Simulation summary

## monoclinic As2O7Zn2 (C2/c), Mo(As) defect, 8f site at (0.07, 0.48, 0.87)
r²SCAN with HSE06 band edges results
number of unpaired electrons (q = +1): 0.00
number of unpaired electrons (q = 0): 1
number of unpaired electrons (q = -1): 0.00